Simulation summary

We ran r²SCAN on Y2IrSn2 [C2/m] and found that its Bader volume averaged over Y sites is 16.8 Å^3, its Bader volume averaged over Ir sites is 28.8 Å^3 and its Bader volume averaged over Sn sites is 29.1 Å^3.
We ran r2SCAN+rVV10 on trigonal Ag2PtI6 [P-31m] and found that its Bader volume averaged over Ag sites is 20.6 Å^3, its Bader volume averaged over Pt sites is 18.6 Å^3 and its Bader volume averaged over I sites is 41.3 Å^3.
We ran r2SCAN+U on GdCu(SeO3)2Cl [P-1] and found that its Bader volume averaged over Gd sites is 14.5 Å^3, its Bader volume averaged over Cu sites is 10.5 Å^3, its Bader volume averaged over Se sites is 16.2 Å^3, its Bader volume averaged over Cl sites is 27.8 Å^3 and its Bader volume averaged over O sites is 14.0 Å^3.
When trigonal CaAg3Zn8 [P3m1] is calculated with r²SCAN, the Bader volume averaged over Ca sites is 12.8 Å^3, the Bader volume averaged over Ag sites is 19.7 Å^3 and the Bader volume averaged over Zn sites is 15.1 Å^3.
We ran r²SCAN on VMoB3 [Cmcm] and found that its Bader volume averaged over V sites is 8.1 Å^3, its Bader volume averaged over Mo sites is 12.4 Å^3 and its Bader volume averaged over B sites is 7.8 Å^3.
We ran r²SCAN on LaIrPt [P-6m2] and found that its Bader volume averaged over La sites is 20.4 Å^3, its Bader volume averaged over Ir sites is 23.7 Å^3 and its Bader volume averaged over Pt sites is 23.6 Å^3.
We ran r²SCAN on K-phase YSiO2N [C2/c] and found that its Bader volume averaged over Y sites is 12.9 Å^3, its Bader volume averaged over Si sites is 2.9 Å^3, its Bader volume averaged over O sites is 16.2 Å^3 and its Bader volume averaged over N sites is 16.6 Å^3.
When monoclinic C13H15NO3 [Cc] is calculated with r2SCAN+rVV10, the Bader volume averaged over C sites is 9.1 Å^3, the Bader volume averaged over H sites is 6.4 Å^3, the Bader volume averaged over O sites is 17.3 Å^3 and the Bader volume averaged over N sites is 10.9 Å^3.
When orthorhombic CaRu2GaC [Cmcm] is calculated with r²SCAN, the Bader volume averaged over Ca sites is 12.7 Å^3, the Bader volume averaged over Ru sites is 18.8 Å^3, the Bader volume averaged over Ga sites is 15.1 Å^3 and the Bader volume averaged over C sites is 13.6 Å^3.
When monoclinic Ca2Ag2Au [C2/m] is calculated with r²SCAN, the Bader volume averaged over Ca sites is 15.1 Å^3, the Bader volume averaged over Ag sites is 30.4 Å^3 and the Bader volume averaged over Au sites is 30.6 Å^3.
When Sr6PN [C2/m] is calculated with r2SCAN+rVV10, the Bader volume averaged over Sr sites is 36.9 Å^3, the Bader volume averaged over P sites is 46.2 Å^3 and the Bader volume averaged over N sites is 24.3 Å^3.
When C4H8ErNO8 [P21] is calculated with r2SCAN+rVV10, the Bader volume averaged over N sites is 15.8 Å^3, the Bader volume averaged over H sites is 4.1 Å^3, the Bader volume averaged over Er sites is 12.2 Å^3, the Bader volume averaged over C sites is 5.9 Å^3 and the Bader volume averaged over O sites is 14.9 Å^3.
When orthorhombic HfGeTe4 [Cmc21] is calculated with r2SCAN+rVV10, the Bader volume averaged over Hf sites is 14.6 Å^3, the Bader volume averaged over Ge sites is 19.7 Å^3 and the Bader volume averaged over Te sites is 35.9 Å^3.
When rhombohedral Ba2ScNbS6 [R-3m] is calculated with r²SCAN, the Bader volume averaged over Ba sites is 27.6 Å^3, the Bader volume averaged over Sc sites is 9.6 Å^3, the Bader volume averaged over Nb sites is 11.5 Å^3 and the Bader volume averaged over S sites is 28.3 Å^3.
When Y3Ni4 [Immm] is calculated with r²SCAN, the Bader volume averaged over Y sites is 16.4 Å^3 and the Bader volume averaged over Ni sites is 20.6 Å^3.
We ran r²SCAN on tetragonal Co2CuGe [I4/mmm] and found that its Bader volume averaged over Co sites is 10.9 Å^3, its Bader volume averaged over Cu sites is 10.5 Å^3 and its Bader volume averaged over Ge sites is 13.1 Å^3.